Calculated properties

When a C atom (bonded to 2 C and F, and to Zr of the surface) of intact adsorbed hexafluorobutadiene on hydroxylated monoclinic ZrO2(-111) surface (4.5 bridging OH/nm²) (adsorbed at a surface density of 0.75 × 10¹⁴ per cm²) is calculated with HSE06 ΔSCF on r²SCAN+rVV10 geometries (remark: not checked against measurements), the C 1s core-level shift (CLS) vs. C bonded to 2 C and F in gas-phase C4F6 is -3.64 eV. When a C atom (in CH3; bonded to 3 H, and to Al of the surface) of reacted InMe3 (split into C2H6In (on O) and CH3 (on Al)) on bare amorphous Al2O3 (coverage 0.90 per nm²) is calculated with PBEsol ΔSCF on r²SCAN+rVV10 geometries (remark: not checked against measurements; one small patch, and a learned potential made the glass; other products may be lower), the C 1s CLS (ref.: C bonded to 3 H and In in InMe3 gas) is -0.40 eV. When a C atom (in C3H6O2; bonded to 2 H and 2 C) of reacted EtCOOH (turned into C4H9O2 (with CH3 from the slab, on Si)) on amorphous SiO2 terminated with 2.1 OSiMe3 and 2.1 OH per nm² (adsorbed at a surface density of 0.69 × 10¹⁴ per cm²) is calculated with HSE06 ΔSCF on r²SCAN+rVV10 geometries (remark: not checked against measurements; one small patch, and a learned potential made the glass; the surface is metastable, as it has a lower form; other products may be lower), the core-level C 1s binding-energy shift (relative to C bonded to 2 H and 2 C in gaseous EtCOOH) is -1.86 eV. When a C atom (in a molecule with no bond to the surface; bonded to 3 H and Hf) of intact adsorbed Hf(MeCp)2Me(OMe) on β-Si3N4(0001) slab terminated by 6.0 NH2 and 6.0 NH per square nanometer of surface (adsorbed at a surface density of 0.67 × 10¹⁴ per cm²) is calculated with PBEsol ΔSCF on r²SCAN+rVV10 geometries (remark: not checked against measurements), the core-level C 1s binding-energy shift (relative to C bonded to 3 H and Hf in gaseous Hf(MeCp)2Me(OMe)) is -0.95 eV. We ran PBEsol ΔSCF on r²SCAN+rVV10 geometries on a C atom (bonded to H and 2 C, and to 3 W of the surface) of intact adsorbed Mo(C6H6)2 on bare W(110) (coverage 0.88 per nm²) (remark: not checked against measurements; partly dissociated, with a bond stretched by over 18%) and found that its core-level C 1s binding-energy shift (relative to C bonded to H, 2 C and Mo in gaseous Mo(C6H6)2, after adding the adsorbate-free surface's work function) is -0.12 eV. When a C atom (in C8H13Pt; bonded to H, 2 C and Pt, and to Mo of the surface) of the adsorbed product of the step Pt(MeCp)Me3 → Pt(MeCp)Me2* + Me* on bare Mo(110) (coverage 0.89 per nm²) is calculated with RPBE ΔSCF on r²SCAN+rVV10 geometries (remark: not checked against measurements; the product may have lower forms), the core-level C 1s binding-energy shift (relative to C bonded to H, 2 C and Pt in gaseous Pt(MeCp)Me3, C-C 1.43 Å, C-Pt 2.33 Å, after adding the adsorbate-free surface's work function) is -1.11 eV. When a C atom (bonded to 3 Si at 1.88 to 1.90 Å and 1 P at 1.89 Å; bonded to the added P; 1.3 Å into the 4H-SiC from the interface at the Si face (0001) of 4H-SiC) at a C dangling bond (backed by three C, a C on a Si site of the top layer) with P in place of the C (charge 0; 0.6 Å into the 4H-SiC from the interface at the Si face (0001) of 4H-SiC) in a stack of SiO2/4H-SiC stack with (0001) and (000-1) interfaces (model 4) is calculated with HSE06 ΔSCF (remark: atoms' shifts narrowly missed their lab check; one small model of the interface), the C 1s core-level shift (CLS) referenced to the average binding energy inside the 4H-SiC with the defect absent is 0.35 eV. When a C atom (bonded to 2 H, O and C) of intact adsorbed EtOH on amorphous Ta2O5 surface with OH at an areal density of 4.7 nm⁻² (adsorbed at a surface density of 0.79 × 10¹⁴ per cm²) is calculated with r²SCAN ΔSCF on r²SCAN+rVV10 geometries (remark: not checked against measurements; one small patch, and a learned potential made the glass; the surface is metastable, as it has a lower form), the ΔBE C 1s vs. C bonded to 2 H, O and C in EtOH(g) is -0.97 eV, the initial-state part of the C 1s shift (relative to C bonded to 2 H, O and C in gaseous EtOH) is 0.37 eV and the final-state (screening) part of the C 1s shift (relative to C bonded to 2 H, O and C in gaseous EtOH) is -1.34 eV. We ran HSE06 ΔSCF on r²SCAN+rVV10 geometries on a C atom (in C2H5O; bonded to 3 H and C) of the adsorbed product of the step OH* + EtOH → OEt* + H2O on hydroxylated anatase TiO2(001), with 4.7 terminal OH per nm² (coverage 0.78 per nm²) (remark: not checked against measurements; the real surface's full reconstruction is left out; the product may have lower forms) and found that its C 1s chemical shift relative to C bonded to 3 H and C in gas-phase EtOH is -0.65 eV. We ran PBEsol ΔSCF on r²SCAN+rVV10 geometries on a C atom (bonded to H and 3 F) of intact adsorbed CHF3 on bare (-111) surface of monoclinic HfO2 (adsorbed at a surface density of 0.76 × 10¹⁴ per cm²) (remark: not checked against measurements; less sure, as electrons probably drifted into a level that the hole pulls down) and found that its ΔEb(C 1s) relative to the C site with bonds to H and 3 F in an isolated CHF3 molecule is -1.20 eV. When a C atom (bonded to 3 C and Ru) of intact adsorbed Ru(EtCp)2 on uncovered (100) face of copper (adsorbed at a surface density of 0.99 × 10¹⁴ per cm²) is calculated with RPBE ΔSCF on r²SCAN+rVV10 geometries (remark: not checked against measurements; partly dissociated, with a bond stretched by over 18%), the core-level C 1s binding-energy shift (relative to C bonded to 3 C and Ru in gaseous Ru(EtCp)2, after adding the adsorbate-free surface's work function) is -0.64 eV. When a C atom (in C4H10AlO; bonded to 3 H and Al) of the adsorbed product of the step AlMe2(OiPr) → AlMe(OiPr)* + Me* on clean TiN(100) slab (adsorbed at a surface density of 0.86 × 10¹⁴ per cm²) is calculated with PBEsol ΔSCF on r²SCAN+rVV10 geometries (remark: not checked against measurements; the program warned about the relaxation's electronic state; the product may have lower forms; the hole is probably overscreened in this small cell), the C 1s core-level shift vs. C bonded to 3 H and Al in gaseous AlMe2(OiPr) (adsorbate-free surface work function added) is -2.05 eV. We ran CCSD(T) with a fixed core hole on r²SCAN+rVV10 geometries on a C atom (bonded to 2 H and O) of gaseous formaldehyde (HCHO) (isolated-molecule calculation) and found that its C 1s CLS relative to C coordinated to 4 H in an isolated CH4 molecule is 3.69 eV. We ran HSE06 ΔSCF on r²SCAN+rVV10 geometries on a C atom (in a molecule with no bond to the surface; bonded to O and Co; one of 2 alike) of intact adsorbed CoCp(CO)2 on amorphous InGaZnO4 with 6.9 OH per nm² (coverage 0.86 per nm²) (remark: not checked against measurements; one small patch, and a learned potential made the glass; the surface is metastable, as it has a lower form; less sure, as electrons probably drifted into a level that the hole pulls down) and found that its core-level C 1s binding-energy shift (relative to C bonded to O and Co in gaseous CoCp(CO)2) is -0.32 eV. When a C atom (in C9H24HfN3; bonded to 3 H and N; C-N 1.47 Å) of reacted Hf(NEtMe)4 (split into C9H24HfN3 (on Al and N) and C3H8N (on Al)) on bare AlN(10-10) (coverage 0.59 per nm²) is calculated with r²SCAN ΔSCF on r²SCAN+rVV10 geometries (remark: not checked against measurements; other products may be lower), the carbon 1s core-electron binding-energy shift relative to C bonded to 3 H and N in gaseous Hf(NEtMe)4, averaged over 4 such atoms is -0.54 eV, the ΔEIS(C 1s) relative to C bonded to 3 H and N in gaseous Hf(NEtMe)4, averaged over 4 such atoms is 0.46 eV and the final-state relaxation contribution to the C 1s BE shift with respect to C bonded to 3 H and N in the gas-phase tetrakis(ethylmethylamido)hafnium molecule, averaged over 4 such atoms is -1.00 eV. When the C-Sr pair (C_O–Sr_Hf) in HfZrO4 (space group #7) (polar orthorhombic phase, Hf and Zr in alternate (001) planes, charge 0, on the O site with 2 Zr at 2.04 to 2.16 Å and 1 Hf at 2.13 Å, atom: C with 2 O at 1.50 to 1.51 Å and 2 Zr at 2.12 to 2.25 Å, part of the defect) is calculated with r²SCAN ΔSCF (remark: such values missed their lab check), the C 1s XPS chemical shift vs. C on the O site (q = -2) is 5.08 eV, the initial-state contribution to the C 1s core-level shift relative to substitutional C on the O site in charge state -2 is 4.46 eV and the final-state component of the C 1s CLS (vs. C_O with q = -2) is 0.62 eV. We ran PBEsol ΔSCF on r²SCAN+rVV10 geometries on a C atom (in C4H11O3P; bonded to 2 H and 2 C; C-C 1.52 to 1.53 Å) of reacted BuPO3H2 (bonded to the surface, from which Cl came loose) on Si(100)-(2×1):Cl with Cl–Si–Si–Cl dimers (adsorbed at a surface density of 0.42 × 10¹⁴ per cm²) (remark: not checked against measurements; other products may be lower) and found that its core-level C 1s binding-energy shift (relative to C bonded to 2 H and 2 C in gaseous BuPO3H2, 1.52 and 1.52 Å from its heavy neighbours) is -0.43 eV. When the Be-O pair (Be_C–O_C) in diamond (C) (charge 0, atom: C with 3 C at 1.51 to 1.52 Å and 1 Be at 1.63 Å, 1.6 Å from the defect) is calculated with HSE06 ΔSCF on r²SCAN geometries (remark: such values missed their lab check; one k-point can split like atoms by about 0.3 eV), the binding-energy shift of the C 1s photoemission peak from its position in the defect-free material is -2.61 eV. We ran PBEsol ΔSCF on r²SCAN+rVV10 geometries on a C atom (in C6H18N3Zr; bonded to 3 H and N; one of 6 alike) of the adsorbed product of the step Si-H* + Zr(NMe2)4 → Si-Zr(NMe2)3* + HNMe2 on Si0.5Ge0.5(100)(2×1) surface with one hydrogen atom bonded to each end of every dimer (adsorbed at a surface density of 0.82 × 10¹⁴ per cm²) (remark: not checked against measurements; one random arrangement of the alloy; the product may have lower forms) and found that its shift in C 1s binding energy from C bonded to 3 H and N in gas-phase Zr(NMe2)4 (mean over 8 atoms) is -0.02 eV. When a C atom (in C2H5O; bonded to 2 H, O and C) of the adsorbed product of the step OH* + EtOH → OEt* + H2O on hydroxylated rutile SnO2(110), 4.7 OH_t and 4.7 OH_b per nm² (adsorbed at a surface density of 0.78 × 10¹⁴ per cm²) is calculated with HSE06 ΔSCF on r²SCAN+rVV10 geometries (remark: not checked against measurements; the product may have lower forms), the ΔBE C 1s vs. C bonded to 2 H, O and C in EtOH(g) is -1.32 eV. When a C atom (in C4H10AlO; bonded to H, O and 2 C) of reacted AlMe2(OiPr) (split into C4H10AlO (on Cu and O) and CH3 (on O)) on bare Cu2O(111) (coverage 0.81 per nm²) is calculated with r²SCAN ΔSCF on r²SCAN+rVV10 geometries (remark: not checked against measurements; another termination may be more stable; the surface is metastable, as it has a lower form; includes a rearrangement of the slab; other products may be lower), the C 1s core-level shift (CLS) referenced to the C atom with H, O and 2 C neighbors in gas-phase Al(CH3)2(OiPr) is -0.08 eV, the initial-state part of the C 1s shift (relative to C bonded to H, O and 2 C in gaseous AlMe2(OiPr)) is 1.33 eV and the final-state part of the C 1s core-level shift relative to C bonded to H, O and 2 C in gas-phase AlMe2(OiPr) is -1.41 eV. When a C atom (in C9H17N2Zr; bonded to H, 2 C and Zr; one of 5 alike) of the adsorbed product of the step ZrCp(NMe2)3 → Zr(C5H5)(NMe2)2* + NMe2* on bare (10-10) facet of hexagonal wurtzite ZnO (adsorbed at a surface density of 0.75 × 10¹⁴ per cm²) is calculated with PBEsol ΔSCF on r²SCAN+rVV10 geometries (remark: not checked against measurements; the product may have lower forms), the ΔBE(C 1s) vs. gas-phase ZrCp(NMe2)3 C bonded to H, 2 C and Zr is 0.53 eV. When a C atom (in C2H5Ga; bonded to 3 H and C) of reacted GaEt3 (split into C2H5Ga (on Pt) and 2 × C2H5 (on Pt)) on bare Pt(111) (coverage 0.94 per nm²) is calculated with PBEsol ΔSCF on r²SCAN+rVV10 geometries (remark: not checked against measurements; other products may be lower; a charge-transfer final state, so the main line may lie higher), the ΔBE (C 1s, adsorbate-free surface WF added) vs. C bonded to 3 H and C in TEGa gas is -0.04 eV. When a C atom (in a molecule with no bond to the surface; bonded to 3 H and C; one of 2 alike) of intact adsorbed Ru(EtCp)2 on clean MgO(100) slab (adsorbed at a surface density of 0.71 × 10¹⁴ per cm²) is calculated with HSE06 ΔSCF on r²SCAN+rVV10 geometries (remark: not checked against measurements), the core-level C 1s binding-energy shift (relative to C bonded to 3 H and C in gaseous Ru(EtCp)2) is -0.78 eV.